1. 2H-NiBaO₃ (P6₃/mmc): TPSSh calculated smallest direct gap 2.619 eV